Simulation summary

formula & symmetry & system & functional & remark & result & experiment \\
\hline
TiTaNbRh intermetallic & F-43m, cubic & - & MACE-MPA-0 (machine-learned potential) & without LO-TO splitting & top zone-centre optical mode 202 cm^-1 & - \\
yttrium scandium nitride (YSc4N5) & C2/m, monoclinic & - & rSCAN & - & calculated largest energy gap near the Fermi level 0.407 eV; calculated highest occupied to lowest unoccupied eigenvalue gap 0.407 eV & - \\
dirubidium oxide(11-20) surface & R-3m, rhombohedral & 8.3 Å film & HSE06 & - & ionisation energy 2.42 eV & - \\
ordered Pb2CdSe2.5Te0.5 & P-3m1, trigonal & - & r2SCAN & - & calculated largest energy gap near the Fermi level 0.571 eV; calculated highest occupied to lowest unoccupied eigenvalue gap 0.571 eV & - \\
Ta3Mo5 intermetallic & P4/mmm, tetragonal & neutral V_Ta center (site 2 of 2), 32-atom cell, Ta-rich & HSE06 & doubtful: it includes the strain energy of another functional's geometry & formation energy E_f 5.64 eV & - \\
iron tin germanide (Fe13Sn2Ge) & P4/mmm, tetragonal & - & PBEsol & - & ΔHf -0.01 eV atom⁻¹ & - \\
Y2ZrPd9 intermetallic & P4/mmm, tetragonal & neutral Y_i center, 24-atom cell & r2SCAN+SOC & - & DOS within ~0.4 eV of EF 0.197 states/eV per atom & - \\
barium metatantalate & P-31m, trigonal & - & DD-RSH-CAM & - & calculated Eg 7.34 eV & BaTa2O6 (orthorhombic): band gap 4.1 eV \\
Ti3MoS4Se2Te2 & Cm, monoclinic & - & HSE06+D3(BJ) & - & maximum site-projected spin moment 1.130 Bohr magnetons & - \\
sodium nickel vanadium fluoride (Na2NiVF7) & Imma, orthorhombic & neutral Vac_F center (next to 1 V), 44-atom cell, from the pure elements & r2SCAN & not the ground state & formation energy E_f 5.33 eV & - \\
rubidium lead thallium bromide (RbPbTlBr6) & P312, trigonal & - & PBEsol & - & elastic stiffness constant C33 8.30 GPa; elastic stiffness constant C44 4.58 GPa; Poisson's ratio (Voigt–Reuss–Hill average) 0.359; longitudinal wave speed cL in a polycrystal 1.784 km/s; aggregate shear-wave velocity VS 0.838 km/s; elastic Debye temperature θD 82.51 K & - \\
iron gallium silicide (Fe3Ga2Si4) & Cmcm, orthorhombic & - & PBEsol & - & calculated Eg 0.00 eV & - \\